formula  symmetry  case  theory  remark  result
amorphous indium-gallium oxide (1:2 In:Ga)  -  O atom (neighbours Ga at 1.89 Å (which has 4 O), Ga at 1.90 Å (5 O), In at 2.11 Å (5 O); 2.44 Å from the defect) at interstitial H (charge 0; as H on metal; nearest metals Ga at 2.1 Å, Ga at 2.5 Å, In at 2.5 Å, Ga at 2.6 Å and Ga at 3.1 Å)  r²SCAN  a learned potential made the glass; this form is never the stable one in HSE06  ¹⁷O isotropic hyperfine coupling constant -22.8 MHz; smallest-magnitude principal value of the ¹⁷O hyperfine tensor -10.3 MHz; intermediate-magnitude principal value of the ¹⁷O hyperfine tensor -10.9 MHz; oxygen-17 principal hyperfine parameter A of largest magnitude -47.3 MHz
interstitial C at the coincidence interface of RuAl(110) with Si-terminated 3C-SiC(111)  -  one solute atom per 1.64 nm², matched at 13:20 surface cells, rotated by 16.1°, SiC strained by 0.8% and -1.3%  GGA-PBEsol  the same calculation in r2SCAN missed its lab check; an idealized interface, with no sites tried inside the SiC; includes a transfer of charge that parted faces wouldn't have  change in ideal work of separation per segregant atom, Rice-Wang thermodynamic model, segregant on the SiC fracture surface (negative if embrittling) -0.85 eV
Rh  Fm-3m  Nb on Rh's site at the top of the slip by 1/6[11-2] on (111)  r²SCAN  not checked against measurements  ΔE_seg (site adjacent to the fault plane, nearest position, negative = segregation favored) -0.009 eV; segregation energy at the lowest-energy site near the fault (negative = bound) -0.153 eV; Δγ per 1% of sites (dilute random solution estimate) -7.6 mJ/m²
an adlayer of atomic P on Si-terminated CoSi2(111)  -  1.12 nm² cell  rev-vdW-DF2  not checked against measurements  mean formation energy per adsorbate at 0.9 per nm², against PH3(g) and H2(g) -0.63 eV; mean formation energy per adsorbate at 2.7 per nm², against PH3(g) and H2(g) -0.78 eV; mean formation energy per adsorbate at 5.4 per nm², against PH3(g) and H2(g) -0.77 eV; mean formation energy per adsorbate at 8.1 per nm², against PH3(g) and H2(g) -0.74 eV; mean formation energy per adsorbate at 10.8 per nm², against PH3(g) and H2(g) -0.64 eV; mean formation energy per adsorbate at 13.5 per nm², against PH3(g) and H2(g) -0.55 eV
Nb(110) with 0.8 Cl/nm² on the terrace  -  etch step *NbOCl + *Cl → NbOCl2(g) (the Nb is an adatom, and takes Cl from the terrace), surface unit cell of 1.23 nm²  r2SCAN+rVV10  not checked against measurements  energy of reaction to the adsorbed products, desorption energy not included 0.31 eV
amorphous-phase Ta3N5  -  reaction Ta-N + H2O → Ta-OH + H-N of one molecule with one Ta-N bond, single typical site: bond length 2.17 Å, Ta under attack with 7 N neighbors, departing N with 3 Ta neighbors and angles to the bond of 98° and 100°  r2SCAN+rVV10  this method missed its lab check on reaction energies; a learned potential made the glass; other bonds change too; the search is unsure in glasses with a metal; the molecule falls apart with no barrier; the attacked bond doesn't fully break  ΔGr (T = 25 °C, pi = 1 bar for every gas) -0.60 eV; ΔGr (T = 400 °C, pi = 1 bar for every gas) 0.06 eV; ΔGr (T = 900 °C, pi = 1 bar for every gas) 0.90 eV
chlorine-terminated Si(001)-2×1 surface  -  reaction GeH4(g) + Cl* → H* + GeH3Cl(g) (exchange with a surface group; the two bonds swap partners) at a surface Ge atom next to Si, surface cell area 2.36 nm²  rev-vdW-DF2//r2SCAN+rVV10  not checked against measurements  Ea (relative to the adsorbed state) 1.29 eV; transition-state energy relative to the separated reactants 1.16 eV; Ea,rev (from adsorbed products) 1.06 eV; energetic span of the reaction path, desorption included (largest rise from any state to a later one) 1.29 eV
amorphous indium-zinc oxide (1:1 In:Zn)  -  O atom (bonded to 1 In and 3 Zn; 3.60 Å from the defect) at interstitial H (charge -1; as a hydroxyl; nearest metals Zn at 2.2 Å, Zn at 2.4 Å, In at 2.6 Å, In at 2.6 Å and In at 2.7 Å)  HSE06 on r2SCAN geometries  such values missed their lab check; a learned potential made the glass; metals trap two of the electrons, and in HSE06 such forms are almost never as stable as charge +1; includes a lasting rearrangement of the glass; the sign means little, as η is near 1  ¹⁷O C_Q 2.34 MHz
zinc-blende GaAs  F-43m  vacancy of As next to a vacancy of Ga, charge -1, spin 1/2, about Cs symmetry, nucleus: As with 4 Ga at 2.44 to 2.49 Å, 2.47 Å from the atom with the most spin, mean of 2 alike  DD-PBE0 on HSE06 geometries  this charge is never the stable one  net unpaired spin inside the atomic Voronoi polyhedron 0.040 electrons
Ga2O3 with an amorphous structure  -  Ga atom (bonded to 4 O; 3.61 Å from the defect) at an O vacancy holding one H (charge +1; as H on metal; the missing O was bonded to 3 Ga; nearest metals Ga at 1.8 Å, Ga at 1.9 Å, Ga at 2.4 Å, Ga at 3.3 Å and Ga at 3.6 Å)  r²SCAN  not checked against measurements; a learned potential made the glass; without the cell's charged background, about 0.2 eV higher per unit of positive charge; with the core hole its sign may differ  initial-state Ga 1s core-level shift (CLS) from the mean Ga binding energy in the defect-free film -0.33 eV; Ga 1s binding energy shift in the initial-state approximation, relative to the same atom without the defect 0.34 eV
freestanding (010)-oriented HfO2 thin film 6 cation layers thick, cut from the ferroelectric orthorhombic Pca2_1 phase  -  polar along c, each face carrying 1 NH3 per 26 Å² surface cell  one-shot HSE06 on r2SCAN+rVV10 orbitals and geometries  this method missed its lab check; sensitive to the arrangement of H; the k-mesh can miss a band edge  bulk-referenced ionization potential (average of the two surfaces) 6.54 eV
CH2OH* on Ru(0001) at an EtCp precoverage of 1.9 nm⁻²  -  1.59 nm² surface supercell  optB88-vdW//rev-vdW-DF2  the same calculation in rev-vdW-DF2 missed its lab check on clean surfaces; the clean surface's cell may differ in width  adsorption energy penalty vs. the clean surface (positive = weaker binding) 0.13 eV
bond scission of adsorbed MoOI2 that gives MoOI* and I* on molybdenum (111)  -  -  rev-vdW-DF2  this method missed its lab check; a bond is so stretched that an adsorbate may be little more than its pieces  energy barrier for the surface reaction from the adsorbed initial state 0.12 eV
clean GaN(0001)-2×2 with Ga adatoms  -  reaction SiH4(g) → SiH3* + H* (dissociative adsorption; SiH3 goes to the Ga adatom and H to the Ga rest atom) at an adatom and the nearest rest atom (bare Ga and bare Ga), 1.05 nm² cell  transition-state theory on HSE06-D3(BJ)//r2SCAN+rVV10  r2SCAN+rVV10 missed its lab check on barriers; other bonds change too  lg(r/s⁻¹) per free surface site, gas → TS, 1 Torr, 700 °C 4.5; lg(r/s⁻¹) per free surface site, gas → TS, 1 Torr, 900 °C 4.3; lg(r/s⁻¹) per free surface site, gas → TS, 1 Torr, 1100 °C 4.2; log10[k(700 °C)/s⁻¹], starting from the adsorbed state 10.5; log10[k(900 °C)/s⁻¹], starting from the adsorbed state 10.7; log10[k(1100 °C)/s⁻¹], starting from the adsorbed state 10.9
surface reaction WF6(ads) + B(ads) → WF5(ads) + BF(ads) on W(110)  -  -  optB88-vdW//rev-vdW-DF2  the same calculation in rev-vdW-DF2 missed its lab check; an adsorbed state has a lower form, perhaps behind a barrier; DFT didn't follow the whole path  activation energy relative to the separately adsorbed reactants 0.59 eV
Mn at the coincidence interface of Cu(111) with N-terminated TiN(111)  -  one solute atom per 0.66 nm², matched at 4:3 surface cells, rotated by 30°, TiN strained by -2.4% and -2.4%  r²SCAN  this method missed its lab check; an idealized interface, with no sites tried inside the TiN  change in ideal work of separation per segregant atom, Rice-Wang thermodynamic model, segregant on the TiN fracture surface (negative if embrittling) -1.02 eV; W_sep(segregated) − W_sep(clean) per unit area, solute on the TiN fracture surface -0.25 J/m2
wz-AlN with a cation-site B concentration of 8.33%  -  (0001) film, +1% biaxial strain, one Al44B4N48 SQS  r2SCAN+rVV10  not checked against measurements  static relative permittivity εr normal to c at constant strain 8.40; low-frequency dielectric constant for E ∥ c, clamped cell 9.76
fcc silver grain boundary (Σ5, symmetric tilt, (210) plane, [001] axis)  -  -  r²SCAN  this method missed its lab check  specific grain boundary energy 0.581 J/m2; excess volume per unit area 0.32 Å
GeNi2Sr  No. 194  -  TASK  not checked against measurements  ballistic-limit conductance per cross-sectional area, current crossing the (0001) plane 0.166 ×10¹⁵ S/m²; ballistic-limit conductance per cross-sectional area, current crossing the (10-10) plane 0.878 ×10¹⁵ S/m²; ballistic-limit conductance per cross-sectional area, current crossing the (11-20) plane 0.865 ×10¹⁵ S/m²; ballistic-limit conductance per cross-sectional area, current crossing the (10-11) plane 0.834 ×10¹⁵ S/m²; orientation-averaged ballistic conductance per unit area 0.695 ×10¹⁵ S/m²
InGaZnO4 with an amorphous structure  -  O atom (bonded to 2 In, 1 Ga and 1 Zn; 3.44 Å from the defect) at interstitial H (charge +1; as a hydroxyl; nearest metals Zn at 2.4 Å, Ga at 2.5 Å, In at 2.8 Å, In at 2.9 Å and Zn at 2.9 Å)  r²SCAN  such values missed their lab check; a learned potential made the glass; includes a lasting rearrangement of the glass  ¹⁷O C_Q 1.76 MHz; electric field gradient asymmetry parameter 0.85
Ge-substituted Pca2₁ ZrO2, 6.25% of cation sites  -  Zr30Ge2O64 SQS (one configuration), (001) film strained biaxially by +2%, collective polarization reversal with role reversal of polar and spacer layers  HSE06 on r2SCAN+rVV10 geometries  -  computed energy gap (at the transition state) 5.52 eV
F atom transfer from adsorbed SiCl3F to the Si-terminated Mo5Si3(110) surface, leaving SiCl3*  -  -  rev-vdW-DF2  not checked against measurements  ΔE_rxn (species adsorbed separately) -0.69 eV
gas-phase dissociation Si(CH2tBu)F3⁺ (in loosely held pieces) → SiF3 + CH2tBu⁺ (rearranged)  -  -  ωB97M-V//ωB97X-D3(BJ)  not checked against measurements  ΔE_diss(0 K) 0.90 eV
decomposition of NH2* to NH* + H* over silicon-terminated tetragonal MoSi2(112) with preadsorbed nitrogen (9.7 atoms/nm²)  -  1.24 nm² surface supercell  r2SCAN+rVV10//rev-vdW-DF2  not checked against measurements; the surface itself rearranges; the layer rearranges into a lower form than its reference; the layer has a lower arrangement that the search missed; may include a further rebuilding of the surface  ΔE_rxn (species adsorbed separately) -0.38 eV